NbRuB in Pmma (r2SCAN structure, axes b < c < a) was studied in LAK + Boltzmann transport with a constant mean free path (remark: the same calculation in r2SCAN missed its lab check; so anisotropic that a polycrystal's value can lie far from the mean), where its apparent carrier concentration from the magnitude of the mean Hall coefficient at 295 K equals 1.25 ×10²² cm⁻³ and its μH/λ at 295 K (mean free path λ in nm) equals 3.30 cm² V⁻¹ s⁻¹.
Within PBEsol + Boltzmann transport with a constant mean free path, LiRhGa2 in Fm-3m (r2SCAN structure) (remark: the same calculation in r2SCAN missed its lab check) is found to have an apparent carrier concentration from the magnitude of the mean Hall coefficient at 295 K of 15.4 ×10²² cm⁻³ and a μH/λ at 295 K (mean free path λ in nm) of 0.508 cm² V⁻¹ s⁻¹.
L12 MgAg3 in Pm-3m (r2SCAN structure) was studied in HSE06 + Boltzmann transport with a constant mean free path (remark: the same calculation in r2SCAN missed its lab check), where its apparent carrier concentration from the magnitude of the mean Hall coefficient at 295 K equals 19.0 ×10²² cm⁻³ and its μH/λ at 295 K (mean free path λ in nm) equals 0.379 cm² V⁻¹ s⁻¹.
Within r2SCAN+SOC + Boltzmann transport with a constant mean free path, Zr5SiSb3 in P63/mcm (r2SCAN structure) (remark: the same calculation in r2SCAN missed its lab check) is found to have an apparent carrier concentration from the magnitude of the mean Hall coefficient at 295 K of 0.388 ×10²² cm⁻³ and a μH/λ at 295 K (mean free path λ in nm) of 5.43 cm² V⁻¹ s⁻¹.
Within r2SCAN+SOC + Boltzmann transport with a constant mean free path, La3Ni4Si4 in Immm (r2SCAN structure, axes a < b < c) (remark: the same calculation in r2SCAN missed its lab check) is found to have an apparent carrier concentration from the magnitude of the mean Hall coefficient at 295 K of 3.84 ×10²² cm⁻³ and a μH/λ at 295 K (mean free path λ in nm) of 1.01 cm² V⁻¹ s⁻¹.
Mg4Ir7As6 in Im-3m (r2SCAN structure) was studied in PBEsol + Boltzmann transport with a constant mean free path (remark: the same calculation in r2SCAN missed its lab check), where its apparent carrier concentration from the magnitude of the mean Hall coefficient at 295 K equals 6.45 ×10²² cm⁻³ and its μH/λ at 295 K (mean free path λ in nm) equals 0.397 cm² V⁻¹ s⁻¹.
Lu6Ni2Sn in Immm (r2SCAN structure, axes a < b < c) was studied in r2SCAN + Boltzmann transport with a constant mean free path (remark: this method missed its lab check; the bands' parts of the mean Hall coefficient nearly cancel, so unequal scattering could change even its sign), where its apparent carrier concentration from the magnitude of the mean Hall coefficient at 295 K equals 4.11 ×10²² cm⁻³ and its μH/λ at 295 K (mean free path λ in nm) equals 0.357 cm² V⁻¹ s⁻¹.
Zr3O in R-3c (r2SCAN structure) was studied in PBEsol + Boltzmann transport with a constant mean free path (remark: the same calculation in r2SCAN missed its lab check; so anisotropic that a polycrystal's value can lie far from the mean), where its apparent carrier concentration from the magnitude of the mean Hall coefficient at 295 K equals 0.851 ×10²² cm⁻³ and its μH/λ at 295 K (mean free path λ in nm) equals 2.26 cm² V⁻¹ s⁻¹.
Within r2SCAN + Boltzmann transport with a constant mean free path, LuPb3 in Pm-3m (r2SCAN structure) (remark: this method missed its lab check) is found to have an apparent carrier concentration from the magnitude of the mean Hall coefficient at 295 K of 2.55 ×10²² cm⁻³ and a μH/λ at 295 K (mean free path λ in nm) of 2.46 cm² V⁻¹ s⁻¹.
LaIr5 in P6/mmm (r2SCAN structure) was studied in HSE06 + Boltzmann transport with a constant mean free path (remark: the same calculation in r2SCAN missed its lab check), where its apparent carrier concentration from the magnitude of the mean Hall coefficient at 295 K equals 6.46 ×10²² cm⁻³ and its μH/λ at 295 K (mean free path λ in nm) equals 1.25 cm² V⁻¹ s⁻¹.